DFT results

As measured, unstrained ZrS2 (P-3m1) has a band gap of 1.82 eV.
Q: What does DFT (LDA) give for rhombohedral zirconium sulfide (ZrS₂) (space group R3̄m, No. 166) (+2% biaxial strain in the (0001) plane, other dimensions held)?
A: The computed band gap is 0.82 eV.